Computed values

Calculations on FeVF6 (R-3) (transition: Curie) with r2SCAN linear response yield a MFA Curie temperature from linear-response J_ij of 298 K, a Weiss constant θ from linear-response J_ij of -183 K, a linear-response magnon bandwidth W of 87 meV and a spin stiffness D from linear-response theory of 239 meV Å².
With PBE+U linear response, mean field, we obtain for cubic Ba2CrOsO6 (No. 225) (transition: Curie) a MFA Curie temperature from linear-response J_ij of 705 K.